HSE06 run on CaB₃O₄(OH)₃ [P2₁/c] finished: theoretical minimum direct energy gap = 7.73 eV, theoretical E_g^SOC = 7.73 eV
HSE06 run on MgGeS3 [C2/m] finished: theoretical minimum direct energy gap = 2.78 eV, theoretical E_g^SOC = 2.73 eV